With r²SCAN, we obtain for Sb substituting for Se in HgAl2SeTe3 (space group P1) (1 in 5) an energy of substitution of 2.1 eV.

With r²SCAN, we obtain for the (001) surface of Mg5In6Al (space group Immm) (6.8 Å film) a vacuum work function of 4.0 eV.